Simulation summary

* Ge8Si7C [Cm]: PET-OMat-S (machine-learned potential) (remark: without LO-TO splitting) top optical phonon 652 cm⁻¹
* RuCoNiAl6 [P3m1], keeping the RuCoNiSi6 lattice: r2SCAN density of states within about 0.2 eV of the Fermi level 0.426 states/eV per atom
* ordered Ba0.5Sr0.5Hf0.5Ti0.5O3 [F-43m]: PBE shear modulus (Hill average) 97.52 GPa, Young's modulus (Hill average) 243.6 GPa, elastic constant C11 302.1 GPa, elastic constant C12 91.70 GPa, elastic constant C44 92.71 GPa
* ordered AgCl0.8Br0.2 [C2/m]: PBEsol (remark: doubtful) hole mass (harmonic mean over directions) 0.609 m_e
* NbMoS4 [P-6m2], ε_[1-100] = +1%, uniaxial: LDA density of states within about 0.2 eV of the Fermi level 0.427 states/eV per atom
* TiO2(B) [C2/m], +1.2% uniaxial strain along [010]: Buckingham (force field) energy relative to the unstrained cell 1.553 meV/atom, uniaxial stress, positive in tension 3.441 GPa
* CoNiSi2 [P2_1], ε_[100] = -2.4%, uniaxial: PET-OMAD-S (machine-learned potential) volume 10.7 Å³ per atom
* WNb2 [P-3m1], +1% biaxial strain in the (0001) plane: PBE lowest optical phonon at the zone centre (negative if imaginary) 138.0 cm⁻¹